| formula | symmetry | case | functional | remark | result |
|---|---|---|---|---|---|
| gas-phase reaction TiCpF3 → TiCpF2 + F | - | - | a collision-limit estimate on PBE0-D3(BJ) | not checked against measurements | log₁₀ of the upper-bound high-pressure-limit rate coefficient in s⁻¹ at 200 °C -38.0; log₁₀ of the upper-bound high-pressure-limit rate coefficient in s⁻¹ at 300 °C -28.3; log₁₀ of the upper-bound high-pressure-limit rate coefficient in s⁻¹ at 400 °C -21.5 |
| gallium zinc oxide (amorphous, 5 Ga per 1 Zn) | - | O atom (neighbours Ga at 1.80 Å (which has 3 O), Ga at 1.90 Å (4 O), Ga at 1.92 Å (5 O); 2.82 Å from the defect) at an O vacancy holding one H (charge +1; as H on metal; the missing O was bonded to 3 Ga; nearest metals Ga at 1.7 Å, Ga at 1.8 Å, Ga at 2.6 Å, Ga at 3.3 Å and Ga at 3.4 Å) | HSE06 on r2SCAN geometries | such values missed their lab check; a learned potential made the glass; includes a lasting rearrangement of the glass | C_Q (e²qQ/h) of ¹⁷O 4.33 MHz; quadrupolar asymmetry parameter ηQ 0.43 |
| titanium monosilicide | Pnma | Br_{i} diffusion, Br on the Si site with that atom kicked out in the ground state, along the fastest diffusion direction, [010] | r2SCAN + harmonic transition-state theory | not checked against measurements; the lowest interstitial has a host atom off its site, which may take a high barrier to reach; in the undisturbed crystal it would dissolve less, bind to vacancies more strongly and perhaps move faster; the small cell strains the interstitial, raising its energy; the small cell strains the saddle, raising its energy; one saddle of the network is mostly a move of host atoms, with an assumed prefactor; most of the impurity would be trapped at vacancies, so a measured diffusivity would be lower; reaching this path from the most stable site may cost more | log₁₀[D(100 °C)/(m² s⁻¹)] -27.1; log₁₀[D(400 °C)/(m² s⁻¹)] -18.2; log₁₀[D(800 °C)/(m² s⁻¹)] -14.1; diffusion activation energy Q (from the slope of the Arrhenius plot at 400 °C) 1.48 eV; log10 of the diffusion pre-exponential factor D0 (m²/s) at 400 °C -7.1 |
| 4H-carborundum | - | Mo interstitial defect (Mo_{i}), 4H polytype, charge +2, spin 1, about Cs symmetry, nucleus: Si with 4 C at 1.88 to 1.89 Å, 3.66 Å from the atom with the most spin, mean of 2 alike | HSE06 | the ground state is unsure | spin density integrated over the atom's Voronoi cell 0.007 electrons; integrated s spin density inside the atomic PAW sphere 0.001 electrons; p-orbital spin population in the atom's PAW sphere 0.003 electrons; d-orbital spin population in the atom's PAW sphere 0.001 electrons |